DFT results

We ran HSE06 with a spin-orbit shift on 1L-PbBi2Te4/1L-HfS3 and found that its theoretical lower sheet's gap is 1.937 eV and its theoretical upper sheet's gap is 0.449 eV. When ZrB12H12 (C2/c) is calculated with r2SCAN shifted to the HSE06 gap, the direct absorption at 589 nm is 9.0 per μm. When Tl2AuInBr6 (P1, #1) is calculated with r2SCAN+rVV10, the field gradient Vzz (Au) is -33.3 ×10²¹ V/m², the field gradient's asymmetry (Au) is 0.28, the quadrupole coupling size (Au) is 440 MHz and the highest NQR line (Au) is 223 MHz. When Sr8ZnAl2 (C2/m) is calculated with r²SCAN, the quadrupole coupling size (Al) is 5.38 MHz and the highest NQR line (Al) is 1.49 MHz.